Calculated properties

- amorphous In2O3, In atom (bonded to 5 O; 2.67 Å from the defect) at interstitial H (charge -1; as a hydroxyl; nearest metals In at 2.7 Å, In at 2.7 Å, In at 2.8 Å, In at 3.0 Å and In at 3.1 Å): DFT (r2SCAN) (remark: such values missed their lab check, which had only other elements; a learned potential made the glass; it may ionize in a larger cell; metals trap two of the electrons, and in HSE06 such forms are almost never as stable as charge +1) quadrupole coupling C_Q of ¹¹⁵In 232 MHz, field-gradient asymmetry η 0.43
- a-InGaZnO4 (cooling rate 3 K/ps), In atom (bonded to 5 O; to 6 O without the defect; 2.70 Å from the defect) at an O vacancy (charge +2; the missing O was bonded to 3 In; nearest metals In at 2.3 Å, In at 2.6 Å, In at 2.7 Å, Ga at 2.8 Å and Ga at 3.1 Å): LAK on r²SCAN geometries (remark: such values missed their lab check, which had only other elements; a learned potential made the glass) quadrupole coupling C_Q of ¹¹⁵In -166 MHz
- amorphous multicomponent oxide with In, Ga and Zn cations in a mole ratio of 4:2:3, In atom (bonded to 5 O at 2.04 to 2.18 Å), no defects, quench #1: r²SCAN with semicore states (remark: such values missed their lab check, which had only other elements; a learned potential made the glass) quadrupole coupling C_Q of ¹¹⁵In 327 MHz
- amorphous multicomponent oxide with In, Ga and Zn cations in a mole ratio of 3:1:2, In atom (bonded to 5 O and 1 H; to 6 O without the defect; 2.14 Å from the defect) at an O vacancy holding one H (charge +1; as H on metal; the missing O was bonded to 4 In; nearest metals In at 2.1 Å, In at 2.3 Å, In at 2.3 Å, In at 2.5 Å and Ga at 3.5 Å): DFT (r2SCAN) (remark: such values missed their lab check, which had only other elements; a learned potential made the glass) quadrupole coupling C_Q of ¹¹⁵In -97 MHz, field-gradient asymmetry η 0.60
- amorphous multicomponent oxide with In, Ga and Zn cations in a mole ratio of 5:1:3, In atom (bonded to 6 O; 3.81 Å from the defect) at an O vacancy (charge 0; the missing O was bonded to 3 In and 1 Zn; nearest metals In at 1.7 Å, In at 1.8 Å, In at 2.7 Å, Zn at 2.7 Å and In at 3.6 Å): DFT (r2SCAN) (remark: such values missed their lab check, which had only other elements; a learned potential made the glass) quadrupole coupling C_Q of ¹¹⁵In 32 MHz, field-gradient asymmetry η 0.58
- amorphous multicomponent oxide with In, Ga and Zn cations in a mole ratio of 10:1:1, In atom (bonded to 6 O; 3.90 Å from the defect) at an O vacancy holding one H (charge +1; as H on metal; the missing O was bonded to 4 In; nearest metals In at 2.1 Å, In at 2.2 Å, In at 2.3 Å, In at 2.6 Å and In at 3.5 Å): DFT (r2SCAN) (remark: such values missed their lab check, which had only other elements; a learned potential made the glass) quadrupole coupling C_Q of ¹¹⁵In 202 MHz, field-gradient asymmetry η 0.71
- amorphous multicomponent oxide with In, Ga and Zn cations in a mole ratio of 1:3:6, In atom (bonded to 6 O; 2.68 Å from the defect) at interstitial H (charge -1; as a hydroxyl; nearest metals Zn at 2.4 Å, Zn at 2.7 Å, In at 2.7 Å, In at 2.7 Å and In at 2.8 Å): DFT (r2SCAN) (remark: such values missed their lab check, which had only other elements; a learned potential made the glass; metals trap two of the electrons, and in HSE06 such forms are almost never as stable as charge +1; includes a lasting rearrangement of the glass) quadrupole coupling C_Q of ¹¹⁵In -334 MHz, field-gradient asymmetry η 0.38
- amorphous multicomponent oxide with In, Ga and Zn cations in a mole ratio of 1:2:1, In atom (bonded to 6 O; 3.46 Å from the defect) at an O vacancy holding one H (charge +1; as H on metal; the missing O was bonded to 1 Ga and 3 Zn; nearest metals Zn at 1.7 Å, Zn at 1.9 Å, Zn at 2.1 Å, Ga at 2.7 Å and In at 3.5 Å): HSE06 on r²SCAN geometries (remark: such values missed their lab check, which had only other elements; a learned potential made the glass) quadrupole coupling C_Q of ¹¹⁵In 133 MHz
- amorphous multicomponent oxide with In, Ga and Zn cations in a mole ratio of 2:1:3, In atom (bonded to 5 O; to 6 O without the defect; 2.52 Å from the defect) at interstitial H (charge -1; as H on metal; nearest metals In at 1.8 Å, In at 2.5 Å, In at 2.9 Å, In at 3.2 Å and Zn at 3.3 Å): LAK on r²SCAN geometries (remark: such values missed their lab check, which had only other elements; a learned potential made the glass; usually not the lowest form at this charge) quadrupole coupling C_Q of ¹¹⁵In -245 MHz
- amorphous In-Ga oxide (In:Ga = 3:1), In atom (bonded to 6 O; 3.86 Å from the defect) at an O vacancy holding two H (charge 0; as two H on metals; the missing O was bonded to 3 In; nearest metals In at 1.9 Å, In at 2.1 Å, In at 2.1 Å, In at 3.7 Å and In at 3.7 Å): HSE06 on r²SCAN geometries (remark: such values missed their lab check, which had only other elements; a learned potential made the glass) quadrupole coupling C_Q of ¹¹⁵In -169 MHz
- indium gallium oxide (amorphous, 2 In per 1 Ga), In atom (bonded to 6 O at 2.10 to 2.47 Å), no defects, quench #1: HSE06 on r²SCAN geometries (remark: such values missed their lab check, which had only other elements; a learned potential made the glass) quadrupole coupling C_Q of ¹¹⁵In 216 MHz
- amorphous In-Ga-Zn oxide (In:Ga:Zn = 2:1:1), In atom (bonded to 6 O; 3.69 Å from the defect) at an O vacancy holding one H (charge -1; as H on metal; the missing O was bonded to 1 In, 1 Ga and 2 Zn; nearest metals In at 1.8 Å, Zn at 2.0 Å, Zn at 2.3 Å, Ga at 2.7 Å and Ga at 3.5 Å): LAK on r²SCAN geometries (remark: such values missed their lab check, which had only other elements; a learned potential made the glass; it may ionize in a larger cell; metals trap two of the electrons, and in HSE06 such forms are almost never as stable as charge +1) quadrupole coupling C_Q of ¹¹⁵In -330 MHz